DFT results

r2SCAN meta-GGA run on Cd2BeSeTe2 [Imm2] (remark: without LO-TO splitting) finished: highest optical phonon frequency at Γ = 435 cm⁻¹
DFT (PBEsol) run on cotunnite (PbCl2), at 8 GPa finished: Debye temperature derived from elastic moduli = 204.2 K [experimental value: PbCl2 (orthorhombic, Pnma) at ambient pressure: Debye temperature 148.7 K (single crystal, 298 K, from elastic constants, isotropic Hill average from single-crystal elastic constants, Brillouin scattering)]
DFT (PBEsol) run on PdPtIn2 [Immm] finished: cell parameter a = 4.594 Å, cell length b = 4.605 Å, c lattice constant = 6.526 Å, ρ = 12.78 g cm⁻³, mean nearest-neighbour distance = 2.817 Å, avg. distance from Pt to its 8 NNs = 2.820 Å
DFT (PBEsol) run on LaY3C8 [Immm] finished: polycrystalline longitudinal sound velocity = 5.860 km s⁻¹, polycrystalline transverse sound velocity = 2.787 km s⁻¹, Debye temperature derived from elastic moduli = 385.0 K